1. neutral Se atom interacting with a neutral In atom in vacuum, lowest state found, referenced to the free atoms: scalar-relativistic r²SCAN (remark: not checked against measurements) E<sub>int</sub> at R = 0.3 Å 10033.5 eV, E<sub>int</sub> at R = 0.35 Å 6778.0 eV, E<sub>int</sub> at R = 0.45 Å 3387.2 eV, E<sub>int</sub> at R = 0.5 Å 2427.4 eV, E<sub>int</sub> at R = 0.6 Å 1355.0 eV, E<sub>int</sub> at R = 0.7 Å 812.9 eV